{"compound": "La2Pd4GaP3", "space_group": "P-4m2", "method": "r2SCAN", "volume [Å³/atom]": 18.2}
{"compound": "NaCa2MoF8", "space_group": "Cmmm", "method": "HSE06", "sizes of the largest moments within atomic spheres (Mo) [μB]": 1.76}
{"compound": "CuTcF7", "space_group": "C2/c", "method": "r2SCAN", "hole mass (normal to the bc plane) [m_e]": 4.3, "hole mass (along b) [m_e]": 8.7, "hole mass (along c) [m_e]": 8.7}
{"compound": "La3Ni4Al4", "space_group": "I-43m", "method": "r2SCAN", "absorption of a small sphere in water (400 to 700 nm) [μm²/μm³]": 15, "absorption of a small sphere in water (700 to 1350 nm) [μm²/μm³]": 4.3}
{"compound": "Ti", "space_group": "Fm-3m", "method": "r2SCAN", "bulk modulus [GPa]": 78, "measured": "Ti (P63/mmc): bulk modulus 105.1 GPa (300 K)"}
{"compound": "CaPdVO5", "space_group": "P-1", "method": "r2SCAN", "distance to the next valence band of its spin [eV]": 0.02}
{"compound": "CsPOS2", "space_group": "Immm", "method": "HSE06", "computed band gap [eV]": 4.12}
{"compound": "MgPd5P2", "space_group": "Immm", "method": "r2SCAN", "volume [Å³/atom]": 15.8}
{"compound": "Ba2Pt3CuSi4", "space_group": "P-4m2", "method": "r2SCAN", "remark": "metallic, and in good metals electrons carry most of the heat", "bulk over shear modulus": 2.31, "longitudinal sound speed [km/s]": 3.83, "transverse sound speed [km/s]": 2.01, "mean sound speed [km/s]": 2.24, "Debye temperature [K]": 248, "minimum lattice thermal conductivity [W/(m K)]": 0.60}
{"compound": "TlWAsO6", "space_group": "Ima2", "method": "r2SCAN with spin–orbit coupling", "valence spin splitting [meV]": 5, "valence spin splitting coefficient α [eV Å]": 0.11, "conduction spin splitting [meV]": 16, "conduction spin splitting coefficient α [eV Å]": 0.20}
{"compound": "EuNiAl4Si2", "space_group": "P4/mmm", "method": "r2SCAN", "magnetisation [T]": 0.59, "spin polarisation at Fermi level [%]": 22}
{"compound": "BaFeSn3", "space_group": "I4mm", "method": "r2SCAN", "computed band gap [eV]": 0.00}